Computed values

NaMnO2 (Pmmn) by r2SCAN+U -> ΔH_f -2.05 eV/atom